Simulation summary

Task: estimate the r2SCAN result for TlAgMoO5 [C2/c, monoclinic].
Answer: field gradient Vzz (Tl) -53.8 ×10²¹ V/m², field gradient's asymmetry (Tl) 0.22, field gradient Vzz (Ag) -11.2 ×10²¹ V/m², field gradient's asymmetry (Ag) 0.65, field gradient Vzz (Mo) 2.27 ×10²¹ V/m² and field gradient's asymmetry (Mo) 0.35

Q: What does r2SCAN+rVV10 give for BiTeCl [P63mc]?
A: The field gradient Vzz (Cl) is 0.083 ×10²¹ V/m², the field gradient's asymmetry (Cl) is 0.00, the quadrupole coupling size (Cl) is 0.164 MHz and the highest NQR line (Cl) is 0.082 MHz.